Calculated properties

Rh (110)/1L WS2 junction | r2SCAN+rVV10 with HSE06 band edges (remark: this method failed a lab check: a barrier's change between two contacts, against spectra) | electron barrier: 0.925 eV | hole barrier: 1.141 eV
P6_3/mmc NiSb (10-11)/P-4m2 InGaP2 (001) [zincblende (100)] | r2SCAN+rVV10 with HSE06 band edges (remark: this method failed a lab check: a barrier's change between two metals on one substrate) | electron barrier: 0.74 eV | hole barrier: 1.04 eV
InBi contact on 6H-SiC (000-1) | r2SCAN with HSE06 band edges (remark: this method failed its lab check) | electron barrier: 2.22 eV | hole barrier: 0.69 eV
amorphous Al0.6Si0.4O1.7 on 1L MoTe2 | r2SCAN with hybrid band edges (remark: a learned potential made the glass; this method failed its lab check) | electron barrier: 1.752 eV | hole barrier: 5.015 eV
K contact on 3C-SiC (110) | r2SCAN with HSE06 band edges (remark: this method failed its lab check) | electron barrier: 1.03 eV | hole barrier: 1.19 eV
Pt3Sn contact on ZnO (0001) | r2SCAN with HSE06 band edges (remark: this method failed its lab check) | electron barrier: 0.53 eV | hole barrier: 1.96 eV
ScGa2 on Ga2AsP(110) | r2SCAN with HSE06 band edges (remark: this method failed its lab check) | electron barrier: 0.98 eV | hole barrier: 0.83 eV
Sc5Sn3 contact on AlN (0001) | r2SCAN with HSE06 band edges (remark: this method failed its lab check) | electron barrier: 2.29 eV | hole barrier: 3.31 eV
Mo (110) deposited on rock salt-structured MgO (110) | r2SCAN+rVV10 with HSE06 band edges | electron barrier: 2.60 eV
Ru(0001) on SrHfO3(001) (orthorhombic perovskite structure) | r2SCAN+rVV10 with HSE06 band edges | electron barrier: 2.12 eV
CuGa2 contact on β-Ga2O3 (010) | r2SCAN with HSE06 band edges (remark: this method failed its lab check) | electron barrier: 0.58 eV | hole barrier: 3.61 eV
Fd-3m MgCu2(110) on P-4m2 AlGaAs2(100) [zincblende (110)] | r2SCAN+rVV10 with HSE06 band edges (remark: this method failed a lab check: a barrier's change between two metals on one substrate) | electron barrier: 0.90 eV | hole barrier: 0.85 eV